Computed values

[PET-OMat-S (machine-learned potential)] Si6Ge5C (P1): energy of mixing from SiGe and SiC in the Imm2 structure = 80.10 meV/atom